amorphous La40O60, Ge-for-La substitution (Ge_La); hybrid DFT (HSE06) (remark: this method missed its lab check; a learned potential made the glass); SD of vertical charge transition level from E_VBM across defect sites (q: 0 → +1) 0.74 eV; SD of vertical charge transition level from E_VBM across defect sites (q: 0 → -1) 0.44 eV; SD of vertical charge transition level from E_VBM across defect sites (q: -1 → 0) 0.39 eV
a-In0.1429Ga0.1429Zn0.1429O0.5714, Sn replacing In (SnIn); hybrid DFT (HSE06) (remark: this method missed its lab check; a learned potential made the glass); SD of vertical charge transition level from E_VBM across defect sites (q: -1 → 0) 0.21 eV
amorphous Ta28.57O71.43, Pd-for-Ta substitution (Pd_Ta); hybrid DFT (HSE06) (remark: this method missed its lab check; a learned potential made the glass; only 2 of 6 sites gave a value); SD of vertical charge transition level from E_VBM across defect sites (q: -3 → -4) 0.14 eV
amorphous Hf33.33O66.67, S-for-Hf substitution (S_Hf); hybrid DFT (HSE06) (remark: this method missed its lab check; a learned potential made the glass); SD of vertical charge transition level from E_VBM across defect sites (q: +1 → 0) 0.25 eV; SD of vertical charge transition level from E_VBM across defect sites (q: -1 → 0) 0.24 eV